Within r2SCAN+rVV10, ordered Sn₀.₅Ge₀.₅Te in Pm is found to have a mass density of 6.15 g/cm^3, a formation energy with respect to competing phases of 34 meV atom⁻¹ and a cohesive energy of 3.28 eV atom⁻¹.

Sc3Cu5 in C2/c (no spin) was studied in r²SCAN, where its mass density equals 6.06 g/cm^3, its cohesive energy equals 4.18 eV atom⁻¹ and its DOS(EF) equals 0.593 per eV per atom.